crystal; case; functional; remark; shortest N-Si bond distance [Å]; longest N–Si bond length [Å]; length of the N-Ga bond to the adsorbed species [Å]
bare β-Si3N4(0001); "surface N atom (bonded to 2 Si, and to Ga of the adsorbate; 0.2 Å below the adsorbate-free surface's top heavy atom) beside intact adsorbed GaEt3, coverage 0.67 per nm²"; r2SCAN+rVV10; "the surface is metastable, as it has a lower form; partly dissociated, with a bond stretched by over 18%; at best metastable, as a reacted form is lower"; 1.66; 1.75; 1.93